Calculated properties

Calculations on F_i-V_Si in 4H-SiC (4H polytype, charge -1, spin 1, on the hexagonal site of Si, about Cs symmetry, nucleus: C with 3 Si at 1.81 to 1.83 Å, with the most spin, mean of 3 alike) with DFT-HSE06 yield a principal ¹³C hyperfine value (smallest in size) of 31.1 MHz, a principal ¹³C hyperfine value (middle in size) of 31.5 MHz, a principal ¹³C hyperfine value (largest in size) of 104 MHz and a core-polarization part of the isotropic ¹³C hyperfine coupling of -27.7 MHz.